Simulation summary

CdZn2STe2 (No. 8) by Stillinger-Weber (force field) -> K_0 68 GPa
CoHf2 (No. 225) by RPBE -> K_0 128 GPa
Ta2Nb3C2N3 (No. 38) by PET-MAD-S 1.6 (machine-learned potential) -> K_0 259 GPa
Mg3Hg2ZnS6 (No. 156) by PET-OMAD-S (machine-learned potential) -> K_0 59 GPa
Rh3PtNi2Al6 (P4mm) by PET-OMat-S (machine-learned potential) -> K_0 177 GPa
Zn4SeO7 (No. 216), using the Zn4TeO7 cell parameters by DFT-LDA -> K_0 111 GPa
BaCaZr2O6 (No. 123), using the BaSrZr2O6 cell parameters by GGA-PBEsol -> K_0 155 GPa
Ag2CuSn (No. 6) by PET-MAD-S 1.6 (machine-learned potential) -> K_0 88 GPa